Computed values

2H-AlN, (Mg_Al–Ca_Al) defect complex, in its lowest form at each charge; DFT-r2SCAN (remark: the spin is unsure; not checked against measurements); relaxation volume (charge +1, Fermi level at the valence band top): 16.9 Å³; relaxation volume (charge +1, Fermi level at the conduction band bottom): 23.6 Å³; slope of the formation energy with tensile biaxial strain in the (001) plane (charge +1, Fermi level at the valence band top): -330 meV/%; slope of the formation energy with tensile strain under uniaxial stress along [100] (charge +1, Fermi level at the valence band top): -118 meV/%
Si2N2O (space group Cmc21), (C_N–B_Si) defect complex, in its lowest form at each charge; DFT-HSE06 (remark: not checked against measurements); relaxation volume (charge 0): -9.7 Å³; slope of the formation energy with tensile biaxial strain in the (001) plane (charge 0): 223 meV/%; slope of the formation energy with tensile strain under uniaxial stress along [100] (charge 0): 153 meV/%
wurtzite GaN, Os_Ga defect, in its lowest form at each charge; DD-r²SCAN (remark: not checked against measurements); relaxation volume (charge +1, Fermi level at the valence band top): 3.8 Å³; relaxation volume (charge +1, Fermi level at the conduction band bottom): 9.8 Å³; slope of the formation energy with tensile biaxial strain in the (001) plane (charge +1, Fermi level at the valence band top): -129 meV/%; slope of the formation energy with tensile strain under uniaxial stress along [100] (charge +1, Fermi level at the valence band top): -43 meV/%
4H-SiC (space group P63mc), Mg on Si's site next to Mg on Si's site, in its lowest form at each charge; DFT-HSE06 (remark: the spin is unsure; not checked against measurements); relaxation volume (charge +1, Fermi level at the valence band top): 15.1 Å³; relaxation volume (charge +1, Fermi level at the conduction band bottom): 15.5 Å³; slope of the formation energy with tensile biaxial strain in the (001) plane (charge +1, Fermi level at the valence band top): -419 meV/%; slope of the formation energy with tensile strain under uniaxial stress along [100] (charge +1, Fermi level at the valence band top, minimum over orientations): -169 meV/%; slope of the formation energy with tensile strain under uniaxial stress along [100] (charge +1, Fermi level at the valence band top, maximum over orientations): -160 meV/%